Simulation summary

crystal & space group & functional & result \\
\hline
Y2Pt3Cu & P63/mmc & r²SCAN & single-crystal elastic constant C11 267 GPa; single-crystal elastic constant C12 99.7 GPa; single-crystal elastic constant C13 98.5 GPa; single-crystal elastic constant C33 274 GPa; single-crystal elastic constant C44 42.4 GPa \\
FeB$_{2}$O$_{4}$ & No. 2 & r2SCAN+U & single-crystal elastic constant C45 8.9 GPa; single-crystal elastic constant C46 1.8 GPa; single-crystal elastic constant C56 -37.9 GPa \\
NiU$_{2}$O$_{6}$ & No. 150 & r2SCAN+U & single-crystal elastic constant C11 206 GPa; single-crystal elastic constant C12 108 GPa; single-crystal elastic constant C13 128 GPa; single-crystal elastic constant C33 220 GPa; single-crystal elastic constant C44 88.0 GPa; single-crystal elastic constant C14 -3.0 GPa \\
Mg$_{2}$BN$_{2}$Br & No. 15 & r²SCAN & single-crystal elastic constant C11 184 GPa; single-crystal elastic constant C12 55.4 GPa; single-crystal elastic constant C13 44.5 GPa; single-crystal elastic constant C22 142 GPa; single-crystal elastic constant C23 52.4 GPa; single-crystal elastic constant C33 82.5 GPa \\